Calculated properties

[DFT (PBEsol)] CuPt-ordered GaAlAs2: bulk modulus = 65 GPa